Formula	Symmetry	System	Functional	Result
C7H14N2O4	P-1	substitutional Cl impurity at the O site (ClO), 2i site, fractional coordinates 0.37, 0.53, 0.31, in equilibrium with the competing phases the host would decompose into	r2SCAN+rVV10 with HSE06 band edges	formation energy with Fermi level in mid gap 1.45 eV
FeIr2	Cmcm	(021) surface, ending in Fe over Ir	r2SCAN	outer atoms move out from slab middle (Fe) -0.17 Å